Computed values

Calculations on interstitial C in the stack Mo(110)/amorphous Al2O3/Mo(110), with 6.2 additional O/nm² (interface 1, outermost electrode plane, sheet density 8.9×10¹³ cm⁻²) with HSE06 (remark: one site in one model; not checked against measurements) yield a formation energy at the electrode's Fermi level (against graphite) of -0.35 eV. Calculations on interstitial O in a stack of monoclinic HfO2(010) between Mo(110) electrodes with 5.6 more O per nm² (N = 9.4×10¹³ cm⁻², inside the electrode at 3.3 Å from interface 1) with PBEsol (remark: one site in one model; not checked against measurements) yield a formation energy at the electrode's Fermi level (against O2 molecules) of -0.97 eV.